Crystal & Symmetry & Method & E_f [eV atom⁻¹] \\
\hline
Hf1 O8 Ti1 Zr2 & Immm & DFT-PBEsol & -3.4 \\